ZrGeO4 (Pmn2_1) by DFT (PBEsol) → static k value 22.6
InTlRb2O4 (P2/m), (010) in-plane biaxial strain of -1% by DFT (PBEsol) → static k value 12.6
Cs5F4Cl (C2/m), +3.38% shear strain between [100] and [010] by DFT (r2SCAN) → static k value 10.4
GaInSSe (Pmn2_1) by DFT (PBEsol) → static k value 17.9
LuZn2SbSO5 (P1) by DFT (r2SCAN) → static k value 17.0
TlNa2PS4 (I-42m) by DFT (r2SCAN) → static k value 17.9
Sn2NaRbCl6 (R3) by DFT (PBEsol) → static k value 19.0
HfAg3NaS4 (P-43m), +1.12% [001]/[110] shear strain by DFT (PBEsol) → static k value 7.1
Ca4AsPF2 (Pmm2) by DFT (PBEsol) (remark: doubtful) → static k value 15.1
PtRuTiHfSb2 (Cc), uniaxial [010] strain of +2.4% by DFT (r2SCAN) (remark: doubtful) → static k value 25.5
rock-salt AgCl, uniaxial [111] strain of +1.6% by DFT (PBEsol) → static k value 12.5; vs expt.: unstrained AgCl (Fm-3m): static permittivity 11.15 (298 K)
Tl2SrPbBr6 (R3) by DFT (r2SCAN) → static k value 11.4
Li2O (Pnma), [010] axis strained by +1%, remaining dimensions unchanged by DFT (r2SCAN) → static k value 13.4; vs expt.: unstrained Li2O (Fm-3m): static permittivity 8.8 (polycrystal, 298 K)
H4PbNCl3 (R3) by DFT (PBEsol) → static k value 15.4
Cd2MgBeTe4 (P-42m), (001) in-plane biaxial strain of +0.8% by DFT (PBEsol) → static k value 10.3
CdPb4Te5 (R-3m) by DFT (PBEsol) (remark: doubtful) → static k value 132.6